| Compound | Symmetry | Method | Result |
|---|---|---|---|
| monoclinic Ba2Mg2P3 | C2/m, #12 | r2SCAN+rVV10 | √⟨u²⟩ per Cartesian component for Ba at 298 K 0.097 Å; √⟨u²⟩ per Cartesian component for Mg at 298 K 0.099 Å; √⟨u²⟩ per Cartesian component for P at 298 K 0.092 Å |
| tetragonal Zr3Te | I-4, #82 | r²SCAN | √⟨u²⟩ per Cartesian component for Zr at 298 K 0.079 Å; √⟨u²⟩ per Cartesian component for Te at 298 K 0.079 Å |
| BaCuP | P-6m2 | r²SCAN | √⟨u²⟩ per Cartesian component for Ba at 298 K 0.093 Å; √⟨u²⟩ per Cartesian component for Cu at 298 K 0.097 Å; √⟨u²⟩ per Cartesian component for P at 298 K 0.088 Å |
| Lu2O2S | P-3m1 | r²SCAN | √⟨u²⟩ per Cartesian component for Lu at 298 K 0.062 Å; √⟨u²⟩ per Cartesian component for O at 298 K 0.071 Å; √⟨u²⟩ per Cartesian component for S at 298 K 0.071 Å |
| spinel HgAl2S4 | - | r²SCAN | √⟨u²⟩ per Cartesian component for Hg at 298 K 0.113 Å; √⟨u²⟩ per Cartesian component for Al at 298 K 0.093 Å; √⟨u²⟩ per Cartesian component for S at 298 K 0.086 Å |
| Ho2Te4O11 | C2/c | r²SCAN | √⟨u²⟩ per Cartesian component for Ho at 298 K 0.077 Å; √⟨u²⟩ per Cartesian component for Te at 298 K 0.080 Å; √⟨u²⟩ per Cartesian component for O at 298 K 0.099 Å |
| orthorhombic Ba2MgBiSb | Cmc21, #36 | r2SCAN+rVV10 | √⟨u²⟩ per Cartesian component for Ba at 298 K 0.126 Å; √⟨u²⟩ per Cartesian component for Mg at 298 K 0.125 Å; √⟨u²⟩ per Cartesian component for Bi at 298 K 0.123 Å; √⟨u²⟩ per Cartesian component for Sb at 298 K 0.107 Å |
| ZnTeO3 | Pbca | r²SCAN | √⟨u²⟩ per Cartesian component for Zn at 298 K 0.100 Å; √⟨u²⟩ per Cartesian component for Te at 298 K 0.088 Å; √⟨u²⟩ per Cartesian component for O at 298 K 0.111 Å |
| hexagonal FeNi3 | P63/mmc, #194 | r²SCAN | √⟨u²⟩ per Cartesian component for Fe at 298 K 0.066 Å; √⟨u²⟩ per Cartesian component for Ni at 298 K 0.064 Å |
| orthorhombic chromium mononitride | Cmcm, #63 | r²SCAN | √⟨u²⟩ per Cartesian component for Cr at 298 K 0.050 Å; √⟨u²⟩ per Cartesian component for N at 298 K 0.056 Å |
| orthorhombic MnOSe | Pnma, #62 | r2SCAN+rVV10 | √⟨u²⟩ per Cartesian component for Mn at 298 K 0.086 Å; √⟨u²⟩ per Cartesian component for O at 298 K 0.094 Å; √⟨u²⟩ per Cartesian component for Se at 298 K 0.092 Å |
| orthorhombic Mg3FeSi2O8 | Pmc21, #26 | r2SCAN+U | √⟨u²⟩ per Cartesian component for Mg at 298 K 0.074 Å; √⟨u²⟩ per Cartesian component for Fe at 298 K 0.070 Å; √⟨u²⟩ per Cartesian component for Si at 298 K 0.061 Å; √⟨u²⟩ per Cartesian component for O at 298 K 0.073 Å |
| hexagonal NaBe4SbO7 | P63mc, #186 | r²SCAN | √⟨u²⟩ per Cartesian component for Na at 298 K 0.133 Å; √⟨u²⟩ per Cartesian component for Be at 298 K 0.066 Å; √⟨u²⟩ per Cartesian component for Sb at 298 K 0.047 Å; √⟨u²⟩ per Cartesian component for O at 298 K 0.070 Å |
| hexagonal La4MnOS6 | P63mc, #186 | r²SCAN | √⟨u²⟩ per Cartesian component for La at 298 K 0.118 Å; √⟨u²⟩ per Cartesian component for Mn at 298 K 0.125 Å; √⟨u²⟩ per Cartesian component for O at 298 K 0.091 Å; √⟨u²⟩ per Cartesian component for S at 298 K 0.115 Å |
| LN-type zinc metatitanate | - | r²SCAN | √⟨u²⟩ per Cartesian component for Zn at 298 K 0.083 Å; √⟨u²⟩ per Cartesian component for Ti at 298 K 0.064 Å; √⟨u²⟩ per Cartesian component for O at 298 K 0.076 Å |
| trigonal GaSiPS | P3m1, #156 | r2SCAN+rVV10 | √⟨u²⟩ per Cartesian component for Ga at 298 K 0.100 Å; √⟨u²⟩ per Cartesian component for Si at 298 K 0.094 Å; √⟨u²⟩ per Cartesian component for P at 298 K 0.096 Å; √⟨u²⟩ per Cartesian component for S at 298 K 0.100 Å |